Computed values

At the DD-PBE0 level, low-density a-InGaZnO₄ (5.24 g/cm³) with interstitial H (averaged over sites) (remark: a learned potential made the glass; not checked against measurements; in r2SCAN it would probably ionise first at some sites) shows a min. hopping barrier (single hop), H moving among metals, charge state -1 of 0.74 eV.